DFT results

With DFT-PBE, we obtain for Cs<sub>2</sub>LiNbS<sub>4</sub> [#2] a ΔE<sub>f</sub> of -1.29 eV atom⁻¹.
With DFT-HSE06, we obtain for orthorhombic ZnSiN<sub>2</sub> [#33] a computed band gap E<sub>g</sub> of 4.86 eV.
With DFT-r2SCAN, we obtain for LiCaSb [#62] a D<sub>calc</sub> of 3.80 g cm⁻³ and a cohesive energy (E<sub>coh</sub>) of 3.18 eV atom⁻¹.
Calculations on Sr5Co2Fe2O11 [Immm] with r²SCAN+U yield a magnetization M of 0.00 μ_B/atom.
Calculations on RaO [#225] with r²SCAN+rVV10 yield a magnetization M of 0.00 μ_B/atom.
With DFT-PBE, we obtain for YMoB<sub>3</sub> [#63] a volume of 11.2 Å^3/atom.
Calculations on MnFe<sub>3</sub>Al<sub>2</sub> [#65] with DFT-PBEsol yield a magnetization M of 0.00 μ_B/atom.
With r²SCAN+rVV10, we obtain for In7Si8O16Se7 [P-6] a magnetization M of 0.00 μ_B/atom.
Calculations on La2CuNSe2 [Ibam] with DFT-PBE yield a volume of 24.6 Å^3/atom.
Calculations on Mn<sub>2</sub>F<sub>5</sub> [#2] with r²SCAN+U+rVV10 yield a volume of 13.1 Å^3/atom.
Calculations on Lu<sub>3</sub>RuAl<sub>5</sub> [#189] with DFT-r2SCAN yield a volume of 19.3 Å^3/atom.
With DFT-r2SCAN, we obtain for Cr<sub>2</sub>NbWO<sub>8</sub> [#65] (remark: the magnetic order is undecided) a magnetization M of 0.00 μ_B/atom.
Calculations on Mo<sub>2</sub>NiC<sub>2</sub> [#139] with DFT-r2SCAN yield a B<sub>0</sub> of 269 GPa.
With r²SCAN+rVV10, we obtain for CsLaCuSe<sub>3</sub> [#63] (spin-restricted) a D<sub>calc</sub> of 5.12 g cm⁻³, a cohesive energy (E<sub>coh</sub>) of 4.26 eV atom⁻¹ and an electronic density of states at the Fermi level N(E<sub>F</sub>) of 1.069 per eV per atom.
With DFT-PBE, we obtain for EuMg<sub>2</sub>Bi<sub>2</sub> [#164] a G of 22 GPa and an elastic modulus of 54 GPa.
Calculations on Pd<sub>3</sub>As<sub>5</sub>Br<sub>21</sub> [#2] with r²SCAN+rVV10 yield a ΔE<sub>f</sub> of -0.43 eV atom⁻¹.